Simulation summary

monoclinic ZrO2 (P21/c), Ge on Zr's site next to interstitial O, in its lowest form at each charge; hybrid DFT (HSE06) (remark: the supercell may bias an open shell's anisotropy; not checked against measurements); defect level E(+1/0) − E<sub>v</sub>, hydrostatic strain with ΔV/V₀ = -1.5% 1.319 eV; defect level E(+1/0) − E<sub>v</sub>, hydrostatic strain with ΔV/V₀ = +1.5% 1.142 eV; ε(+1/0) − E<sub>VBM</sub> at -2% biaxial (001) strain 1.329 eV; ε(+1/0) − E<sub>VBM</sub> at +2% biaxial (001) strain 1.071 eV; thermodynamic transition level ε(+1/0) relative to the valence band maximum, uniaxial stress along [100] giving -1% strain 1.243 eV; thermodynamic transition level ε(+1/0) relative to the valence band maximum, uniaxial stress along [100] giving +1% strain 1.181 eV
wurtzite gallium mononitride (P6<sub>3</sub>mc, no. 186), gallium self-interstitial (Ga<sub>i</sub>), charge-state-specific ground-state geometry; hybrid DFT (HSE06) (remark: not checked against measurements); defect level E(+2/+1) − E<sub>v</sub>, hydrostatic strain with ΔV/V₀ = -1.5% 2.055 eV; defect level E(+2/+1) − E<sub>v</sub>, hydrostatic strain with ΔV/V₀ = +1.5% 1.992 eV; ε(+2/+1) − E<sub>VBM</sub> at +2% biaxial (001) strain 2.132 eV; ε(+2/+1) − E<sub>VBM</sub> for the lowest-energy orientation under [100] uniaxial stress at -1% strain 1.913 eV; ε(+2/+1) − E<sub>VBM</sub> for the lowest-energy orientation under [100] uniaxial stress at +1% strain 1.984 eV